First-principles data

| Crystal | Symmetry | Theory | Remark | Result |
|---|---|---|---|---|
| FrB₃H₈ | Cmcm, #63 | r2SCAN+rVV10 | - | m_e* along b 0.64 m_e; electron effective mass along [001] 1.9 m_e; electron effective mass along the a axis 2.1 m_e |
| C₁₈H₂₀Cl₆N₂Si₂ | P-1, #2 | r2SCAN+rVV10 | - | bulk modulus 10 GPa |
| BaTiP₂S₈ | P-3, #147 | r2SCAN | - | single-crystal elastic constant C11 86.5 GPa; single-crystal elastic constant C12 17.9 GPa; single-crystal elastic constant C13 18.4 GPa; single-crystal elastic constant C33 53.5 GPa; single-crystal elastic constant C44 22.5 GPa; single-crystal elastic constant C14 6.2 GPa |
| Sr₂Cu₄GaGe₃ | P-4m2, #115 | r2SCAN | - | interband contribution to ε_2 at 0.5 eV 49; interband contribution to ε_2 at 0.75 eV 35; interband contribution to ε_2 at 1 eV 21; interband contribution to ε_2 at 1.25 eV 19; interband contribution to ε_2 at 1.5 eV 20; interband contribution to ε_2 at 2 eV 10 |
| SrCa₅Te₆ | C2/m, #12 | r2SCAN+rVV10 | - | shear elastic modulus 26.5 GPa; modulus of elasticity 65.3 GPa; negative ratio of transverse to axial strain 0.23; density 4.45 g/cc; bulk modulus −V(∂P/∂V) 40.7 GPa; A^U 0.65 |
| BiInS₂ | R-3m, #166 | r2SCAN+rVV10 | - | average volume of bismuth atoms by Bader partitioning 22.7 Å3; average volume of indium atoms by Bader partitioning 25.3 Å3; average volume of sulfur atoms by Bader partitioning 27.1 Å3 |
| NpOI | P4/nmm, #129 | r2SCAN+rVV10 | - | density 8.50 g/cc |
| Mg₅AgIn | P4/mmm, #123 | r2SCAN | - | nearest-neighbour Mg–Ag distance 2.79 Å; nearest-neighbour Mg–In distance 3.15 Å; Mg–Mg nearest-neighbor distance 3.15 Å |
| MgHfZnIn | Pmmm, #47 | r2SCAN | - | cell volume per atom 19.2 Å³/atom |
| BaSr₂As₆ | Cmmm, #65 | r2SCAN+rVV10 | - | interband contribution to ε_2 at 3 eV 6.9; interband contribution to ε_2 at 5 eV 8.2 |
| Cs3K3HgCl8 | R-3m | r2SCAN+rVV10 | - | K NQCC (absolute value) 1.99 MHz; highest pure quadrupole resonance frequency of potassium 1.02 MHz |
| C₁₃H₉N₇O₈S₂Zn | C2/c, #15 | r2SCAN+rVV10 | - | S NQCC (absolute value) 28.7 MHz; highest pure quadrupole resonance frequency of sulfur 15.1 MHz |
| La₃CuAl₃Sn₂ | P-62m, #189 | r2SCAN | - | nearest-neighbour Cu–Al distance 2.78 Å; nearest-neighbour La–Cu distance 2.94 Å; nearest-neighbour Al–Sn distance 3.08 Å |
| Ca₆Au₂In | Immm, #71 | r2SCAN | - | net magnetization 0.01 μB/atom |
| OsBr₂F₂ | Cmmm, #65 | r2SCAN+rVV10 | - | m_e* along b 2.4 m_e; electron effective mass along the a axis 4.9 m_e; electron effective mass along [001] 17 m_e |
| NaMgIrO4 | Imma | r2SCAN | - | m_e* along b 4.6 m_e; electron effective mass along the a axis 21 m_e |
| C₁₈H₂₆N₄O₁₂Zn | P-1, #2 | r2SCAN+rVV10 | - | nearest-neighbour H–O distance 0.98 Å; nearest-neighbour N–H distance 1.04 Å; nearest-neighbour H–C distance 1.08 Å; nearest-neighbour C–O distance 1.24 Å; nearest-neighbour N–C distance 1.33 Å; C–C nearest-neighbor distance 1.38 Å |
| K₂NaRhF₆ | Fm-3m, #225 | r2SCAN | - | 3p orbital population per K atom (occupied states) 6.0; centroid of the occupied K 3p PDOS (E_VBM = 0) -12.30 eV; 4d orbital population per Rh atom (occupied states) 7.1; centroid of the occupied Rh 4d PDOS (E_VBM = 0) -1.88 eV; 2p orbital population per F atom (occupied states) 5.7; centroid of the occupied F 2p PDOS (E_VBM = 0) -4.11 eV |
| Zr4VGa3 | I4/mcm | r2SCAN | - | Zr 4d PDOS at E_F (states/eV/Zr atom) 0.75; V 3d PDOS at E_F (states/eV/V atom) 0.58; Ga 4s PDOS at E_F (states/eV/Ga atom) 0.011; Ga 4p PDOS at E_F (states/eV/Ga atom) 0.18 |
| Zn₅GaAl₂ | Pbam, #55 | r2SCAN | - | interband contribution to ε_2 at 0.5 eV 120; interband contribution to ε_2 at 0.75 eV 34; interband contribution to ε_2 at 1 eV 15; interband contribution to ε_2 at 1.25 eV 8.2; interband contribution to ε_2 at 1.5 eV 6.4; interband contribution to ε_2 at 2 eV 21 |
| Mg₃PdAg₂ | P4/mmm, #123 | r2SCAN | - | Pd 4d PDOS at E_F (states/eV/Pd atom) 0.15; Ag 4d PDOS at E_F (states/eV/Ag atom) 0.027 |
| TaAu₄Zn₅ | P4/mmm, #123 | r2SCAN | - | shear elastic modulus 36.6 GPa; modulus of elasticity 101 GPa; negative ratio of transverse to axial strain 0.38; density 13.8 g/cc; bulk modulus −V(∂P/∂V) 144 GPa; A^U 1.6 |
| Co₅Ni₄ | I4/mmm, #139 | r2SCAN | metallic, and in good metals electrons carry most of the heat | carrier thermal conductivity LσT at 300 K calculated with PBEsol 350 W/mK; B/G 2.23; speed of sound (longitudinal) 6.22 km/s; shear sound velocity 3.29 km/s; mean acoustic wave velocity 3.68 km/s; Debye characteristic temperature 499 K; minimal lattice thermal conductivity (k_min) 1.5 W/mK |
| Sr₃Au₂Bi₂ | C2/m, #12 | r2SCAN+rVV10 | - | free-carrier plasma frequency 3.20 eV; RMS Fermi velocity 5.50 ×10⁵ m/s; λ × ρ_0 30.4 ×10⁻¹⁶ Ω m²; lowest Drude plasma frequency 1.57 eV; ω_p,max 4.19 eV; resistivity–mean free path product along the best axis 18.7 ×10⁻¹⁶ Ω m² |